Simulation summary

trigonal Cu2AgSrSb2 [P-3m1, no. 164], (10-10) surface, thickness t = 7.6 Å by PBEsol => work function 4.5 eV
tetragonal Ir2TaScCa [I-4m2, no. 119], (100) surface, thickness t = 8.7 Å by r2SCAN => work function 3.5 eV